Within LDA, Sr2ZrSnO6 (P4/mmm) (at 4 GPa) is found to have a lattice constant a of 5.694 Å, a lattice constant c of 4.054 Å, a density of 6.080 g/cm³, a mean distance to the nearest neighbour of 2.177 Å and a mean distance from the Zr site to its 6 nearest neighbours of 2.027 Å.
monoclinic In₂GaAlN₄ (P2₁) was studied in PBEsol, where its lattice constant a equals 6.638 Å, its lattice constant b equals 5.352 Å, its lattice constant c equals 6.732 Å, its density equals 6.102 g/cm³, its mean distance to the nearest neighbour equals 1.963 Å and its β of the conventional cell equals 119.5 °.